{"compound": "tetragonal AgZn", "space_group": "P4/mmm, no. 123", "method": "DFT-PBE", "mean density of states in a window of roughly ±0.2 eV centred on EF [states/eV per atom]": 0.234, "mean Fermi velocity ⟨vF⟩ [10⁵ m/s]": 14.69}